Computed values

Q: What does r2SCAN give for ruthenium interstitial at the 90° Shockley partial in Si in Fd-3m, No. 227 (Burgers vector 1/6⟨112⟩, line along ⟨110⟩, glide plane (111), core structure: glide set, with the single-period reconstruction, one defect per 15.4 Å of line)?
A: The nearest-neighbour distance of Ru in the bulk, charge state 0 is 2.44 Å, the net charge on the ruthenium atom from Löwdin population analysis, for the bulk defect with total charge 0 is 0.22 e, the Hirshfeld magnetic moment of Ru in the bulk in charge state 0 is 0.96 Bohr magnetons and the relaxation volume in the bulk, charge state 0 is 2.2 Å^3.

Q: What does PBEsol give for substitutional Ru on the Nb site at the 1/2⟨111⟩ 71° mixed dislocation in Nb in Im-3m, No. 229 (b = 1/2⟨111⟩, line direction ⟨111⟩, slip plane (110), defect spacing of 8.5 Å along the line)?
A: The nearest-neighbor distance of Ru at the dislocation core is 2.49 Å, the Loewdin partial charge of the ruthenium atom at the dislocation core is 0.15 e, the distance r from the core center, most stable site is 1.5 Å and the excess Voronoi cell volume at its preferred segregation site in the solute-free core is -4.1 %.